Computed values

[RPBE//rev-vdW-DF2] H2O2* → 2 OH* step on Mo(110) bearing an adlayer of 2.7 CH2CHCH2/nm², 1.12 nm² cell (remark: no saddle, as the path falls straight to the products; a reactant or product has no intact minimum): maximum of the proposed path's energy profile (separately adsorbed products set to zero) = 4.75 eV, maximum energy along the proposed reaction path, relative to the gas-phase reactant = -0.11 eV